DFT results

CdGa2SiO6 [R3, No. 146] by SCAN (remark: doubtful) => m_h* (harmonic average over directions) 1.990 m₀
Y3CuAl5 [P-62m, No. 189] by PBEsol => lowest zone-center optical phonon frequency (negative if imaginary) 121.5 cm^-1, phonon contribution to the basal-plane electrical resistivity at 300 K 35.04 μΩ·cm, ρ_c (phonon-limited, 300 K) 45.99 μΩ·cm, electron-phonon coupling strength λ 0.389, electronic mean free path at T = 300 K 5.821 nm